Computed values

DFT-PBEsol predicts that orthorhombic Gd2TiN3 [Immm] (under biaxial strain of +2% in the (100) plane) has a longest Ti bond length in the first coordination shell of 2.405 Å and an out-of-plane strain normal to (100) of -1.126 %.